With optB86b-vdW, we obtain for a sheet of Bi2PoSe2 [R3m] (2 layers) (remark: doubtful) an electron affinity (EA) of 5.88 eV.